First-principles data

At the r²SCAN+D3(BJ)-ATM level, a (001)-oriented surface of KLiO (space group Cmce) (12.8-Å-thick slab) shows a theoretical smallest direct gap of 2.647 eV.

According to r²SCAN, a (100)-oriented surface of InGaAs2 (space group P-4m2) (10.4-Å-thick slab) has a theoretical smallest direct gap of 1.020 eV. As measured, bulk Ga0.5In0.5As (alloy, F-43m) has a band gap of 0.75 eV.

At the r²SCAN level, the (100) surface of Cs2SnCl2I2 (space group I4/mmm) (8.3 Å film) shows a theoretical smallest direct gap of 2.278 eV. In experiments on bulk Cs2SnCl2I2 (I4/mmm), the optical gap is 2.62 eV (powder, diffuse reflectance).

According to HSE12s+SOC, NaAuSe2 (space group P2_1/c) has a theoretical smallest direct gap of 1.699 eV.

At the HSE06 level, the (010) surface of RbAgH2Br4 (space group I222) (8.1 Å film) shows a theoretical smallest direct gap of 4.630 eV.

At the HSE12+SOC level, a (001)-oriented surface of Ca5Se4Te (space group I4/m) (11.9-Å-thick slab) shows a theoretical smallest direct gap of 3.156 eV.

At the r²SCAN level, the (11-20) surface of In4NP3 (space group P3m1) (4.0 Å film) shows a theoretical smallest direct gap of 2.121 eV.

According to N12-SX, SrO (space group P6_3/mmc) has a theoretical smallest direct gap of 4.098 eV. Measurements on SrO (NaCl structure, Fm-3m) find a smallest direct gap of 5.79 eV (2 K, at X).

According to HISS, a (11-20)-oriented surface of Pb4CdS3Se2 (space group R3m) (6.2-Å-thick slab) (remark: doubtful: the cell's symmetry or starting geometry may have kept it from a lower structure) has a theoretical smallest direct gap of 1.523 eV.

At the PBEsol level, FrSnAs (space group P63mc) shows a theoretical smallest direct gap of 0.496 eV.

According to HSE06, a (010)-oriented surface of Ag2SnSe2Te (space group Cmc2_1) (7.5-Å-thick slab) has a theoretical smallest direct gap of 1.516 eV.

According to r²SCAN, CaAl2Si2-type BaMg2As2 (space group P-3m1) has a theoretical smallest direct gap of 2.025 eV.